{"compound": "SiH3(NMe2) adsorbed on Si(100)-(2×1), with one F on each dimer atom", "system": "undissociated, 0.85 molecules/nm²", "method": "r2SCAN+rVV10", "remark": "at best metastable, as a reacted form is lower in r2SCAN+rVV10", "Q_Bader(adsorbate), net [e]": 0.10, "E_vac(after adsorption) − E_vac(before adsorption) [eV]": -0.54}
{"compound": "In-Ga-Zn oxide (amorphous, 1:3:6 metal atomic ratio)", "system": "O atom (bonded to 4 Zn at 1.88 to 2.00 Å), quenched structure 4, no defects", "method": "HSE06 on r2SCAN geometries", "remark": "such values missed their lab check; a learned potential made the glass", "¹⁷O quadrupole coupling C_Q (eQV_zz/h) [MHz]": -2.34}
{"compound": "amorphous Si3N4 with 4.3 NH2 and 4.3 NH per nm²", "system": "TiI4 adsorbed, 1.16 nm² cell", "method": "transition-state theory on optB88-vdW//r2SCAN+rVV10", "remark": "not checked against measurements; one patch of a glass that a learned potential made; the slab has a lower form", "kB T² d ln k_des/dT for molecular desorption at 250 °C [eV]": 1.22, "lg(k_des/s⁻¹), molecular desorption, T = 150 °C": 3.4, "lg(k_des/s⁻¹), molecular desorption, T = 250 °C": 6.2, "lg(k_des/s⁻¹), molecular desorption, T = 350 °C": 8.0, "lg(k_des/s⁻¹), molecular desorption, T = 450 °C": 9.3}
{"compound": "anatase (TiO2)", "system": "nitrogen incorporated on the oxygen sublattice, charge +2, spin 1/2, about Cs symmetry, nucleus: Ti with 5 O at 1.84 to 1.96 Å and 1 N at 2.08 Å, 2.08 Å from the atom with the most spin", "method": "PBEsol on HSE06 geometries", "remark": "this charge is never the stable one", "⁴⁷Ti Fermi contact term a_iso [MHz]": 2.56, "anisotropic HFCC b(⁴⁷Ti) in A∥ = A_iso + 2b [MHz]": 0.25, "e²qQ/h of ⁴⁷Ti [MHz]": 35.3, "N↑ − N↓ in the atom's Voronoi cell [electrons]": 0.002}
{"compound": "α-cristobalite SiO2(101) surface with a single-silanol density of 4.9 nm⁻²", "system": "reaction Sn-O-H* + HfCl4 → Sn-O-HfCl3* + HCl (next cycle's ligand exchange; following O-H* + SnCl4 → O-SnCl3* + HCl and then O-SnCl3* + H2O → O-SnCl2(OH)* + HCl and then O-SnCl2(OH)* + H2O → O-SnCl(OH)2* + HCl and then O-SnCl(OH)2* + H2O → O-Sn(OH)3* + HCl; the grafted Sn is bonded to one O and one OH of the surface), 1.63 nm² supercell", "method": "HSE06-D3(BJ)//r2SCAN+rVV10", "remark": "not checked against measurements", "precursor-state adsorption energy before reaction (negative = bound) [eV]": -1.86, "reaction energy from separated reactants to separated products [eV]": -0.38, "ΔE_rxn from the separated reactants to the separated products, at the most favourable site found [eV]": -0.65, "energy of reaction from isolated reactants to adsorbed products, before any product desorbs [eV]": -0.78, "desorption energy of the gaseous product [eV]": 0.40}
{"compound": "layered hexagonal (held flat) GaN with Sc on 41.7% of the cation sites", "system": "clamped to the wurtzite phase's (0001) plane at 0% biaxial strain, one quasi-random Ga28Sc20N48 cell", "method": "r2SCAN", "remark": "not checked against measurements", "lattice parameter a [Å]": 3.337, "lattice parameter c [Å]": 4.816}
{"compound": "SiN:H (Si-rich, amorphous, H content 13 at.%, model Si52N56H16)", "system": "reaction Si-N + H2 → Si-H + H-N of one molecule with one Si-N bond, in the pristine host without the molecule, for one 1.71 Å bond chosen as representative, with 4 N around the target Si and 3 Si around the leaving N, at 105° and 117° to the bond", "method": "r2SCAN+rVV10", "remark": "the glass is a bond-switching model", "Bader charge on the attacked Si atom [e]": 3.08, "net atomic charge of the leaving N from Bader analysis [e]": -2.31}
{"compound": "a-InGaZnO4 (low density, 5.53 g/cc)", "system": "O atom (bonded to 2 In and 3 Zn; 3.39 Å from the defect) at an O vacancy holding one H (charge +1; as H on metal; the missing O was bonded to 1 In, 1 Ga and 1 Zn; nearest metals Ga at 1.7 Å, Zn at 2.0 Å, In at 2.3 Å, Ga at 2.8 Å and Ga at 3.3 Å)", "method": "HSE06 on r2SCAN geometries", "remark": "such values missed their lab check; a learned potential made the glass; includes a lasting rearrangement of the glass", "¹⁷O quadrupole coupling C_Q (eQV_zz/h) [MHz]": -1.67}